HF-modified H-Si(110) (originally one H on each top Si, 2.4 HF/nm² added), recoil ejection of H from the surface, outward normal impulse on the hydrogen atom, bound to 1 surface silicon atom and recessed 0.70 Å from the highest atom, 1.25 nm² simulation cell at 0 K
functional: DFT (r2SCAN)
remark: Bader's method divides the host's own bonds unreliably
average net atomic charge (Bader) per Si atom bonded to it before the recoil is applied: 1.32 e